CoPtO2(11-20) surface in R-3m, film thickness 7.0 Å by PBEsol => surface energy σ 1.9 J/m^2
Cu2O(111) surface in Pn-3m, film thickness 7.3 Å by PBEsol => surface energy σ 0.9 J/m^2
In3As2Sb(11-20) surface in P3m1, film thickness 8.8 Å by SevenNet-l3i5+D3(BJ) (machine-learned potential) => surface energy σ 0.5 J/m^2
fcc Co(111) surface, film thickness 6.1 Å by LDA (remark: doubtful: it includes the strain energy of another functional's geometry) => surface energy σ 2.7 J/m^2 [experimental value: Co (Fm-3m): mean surface energy 2.282 J/m² (high temperature, near melting point)]
TiNiGeV(100) surface in Pmn21, film thickness 4.2 Å by PBEsol => surface energy σ 1.9 J/m^2
InAlN2 in Cm, (010) surface, 8.3 Å film by PBEsol => surface energy σ 1.7 J/m^2
CoLiAs(001) surface in P4/nmm, film thickness 6.1 Å by r2SCAN => surface energy σ 0.4 J/m^2
Li3PS2Se2(100) surface in P-421m, film thickness 9.2 Å by LDA (remark: doubtful: it includes the strain energy of another functional's geometry) => surface energy σ 0.4 J/m^2
C54-TiSi2(010) surface, film thickness 12.3 Å by PBE (remark: doubtful: it includes the strain energy of another functional's geometry) => surface energy σ 1.9 J/m^2
PbCdSeTe in R3m, (11-20) surface, 6.4 Å film by LDA => surface energy σ 0.4 J/m^2
bcc Nb(001) surface, film thickness 11.4 Å by r2SCAN+SOC => surface energy σ 2.5 J/m^2 [experimental value: Nb (Im-3m): mean surface energy 2.1 J/m² (high temperature, printed temperature unit doubtful)]
half-Heusler LuNiSb in F-43m, (110) surface, 6.6 Å film by PBE (remark: doubtful: it includes the strain energy of another functional's geometry) => surface energy σ 1.3 J/m^2
WTa(100) surface in P2/m, film thickness 9.4 Å by EAM (force field) => surface energy σ 2.9 J/m^2
Ga4InSb5(11-20) surface in R3m, film thickness 8.8 Å by PET-OMat-S (machine-learned potential) => surface energy σ 0.4 J/m^2
zinc-blende ZnSe in F-43m, (110) surface, 10.0 Å film by revPBE+D3(BJ) (remark: doubtful: it includes the strain energy of another functional's geometry) => surface energy σ 0.7 J/m^2 [experimental value: surface energy 0.6 J/m² ((110) face, fracture energy, fracture experiments)]
LaYS3 in P3m1, (11-20) surface, 6.7 Å film by MACE-MPA-0 (machine-learned potential) => surface energy σ 0.7 J/m^2